Calculations on Ru3TaSi2 in P4/mmm with r2SCAN+D3(BJ) (remark: doubtful: the average over energy may be far from the value at the Fermi level itself, and can even change the other way) yield a D(E) averaged from about 0.4 eV below to about 0.4 eV above E_F of 0.496 states/eV per atom.